When a neutral V interstitial in BaInVF6 in P3m1 (27-atom cell, from the pure elements) is calculated with GGA-PBEsol, the formation energy is 2.04 eV.